Simulation summary

r²SCAN gives the scandium indium aluminum nitride Sc₂InAlN₄ (P4mm) (remark: doubtful) a hole conductivity effective mass (directional harmonic mean) of 0.620 mₑ.